Calculated properties

Formula & Space group & Functional & Lowest optical phonon frequency at Γ (imaginary shown as negative) [1/cm] \\
\hline
orthorhombic nickel iridium silicide NiIrSi₂ & Pmn2₁ & PET-OMat-S (machine-learned potential) & 94.64 \\
TaW2Mo3 & Cmm2 & EAM (force field) & 65.50 \\
trigonal yttrium scandium aluminum nitride YScAlN₃ & P3m1 & PET-MAD-S 1.6 (machine-learned potential) & 151.2 \\
Fe3PtPd2 & P4/mmm & DFT-PBE & 69.32 \\
tetragonal hafnium titanium nitride HfTi₂N₃ & I4/mmm & DFT-PBEsol & 162.6 \\
monoclinic vanadium manganese silicide VMnSi₄ & C2/m & MACE-MPA-0 (machine-learned potential) & 210.0 \\
rhombohedral Sn₃S₅Se & R3 & PET-OMat-S+D3(BJ) (machine-learned potential) & 70.43 \\
orthorhombic tantalum iridium sulfide TaIrS₄ & Pmn2₁ & PET-OMat-S+D3(BJ) (machine-learned potential) & 21.24 \\